1. BaCu2HfS4 (I222, #23), -2.4% uniaxial strain along [100]: evGW0@r2SCAN theoretical band gap 2.25 eV
2. Rb3GaH6 (Fm-3m): r2SCAN+SOC theoretical band gap 2.01 eV
3. TaNb2Ti2N5 (P3m1, #156), on the lattice of TaNb2V2N5: HISS density of states within about 0.2 eV of the Fermi level 0.339 states/eV per atom
4. ordered AlP0.375As0.5Sb0.125 (Pm, #6): r²SCAN (remark: without LO-TO splitting) top optical phonon 446 cm⁻¹